Ba2HfPbO6 in P4/mmm
functional: PW91
remark: doubtful
directionally averaged hole effective mass (harmonic mean): 1.488 m₀

sinoite (Si2N2O), +2% uniaxial strain along [100]
functional: PBE
directionally averaged hole effective mass (harmonic mean): 2.027 m₀
ΔE vs. the undeformed cell: 4.035 meV atom⁻¹
σ_uniaxial (tensile > 0): 5.532 GPa

Al2TeSe in R3m
functional: PBE+D3(BJ)
directionally averaged hole effective mass (harmonic mean): 0.342 m₀
Hill shear modulus: 17.76 GPa
E_VRH: 43.98 GPa
elastic stiffness c11: 81.42 GPa
elastic stiffness c12: 20.91 GPa

Cd5S2Se2Te in I-4m2
functional: mBJ
remark: doubtful
directionally averaged hole effective mass (harmonic mean): 0.532 m₀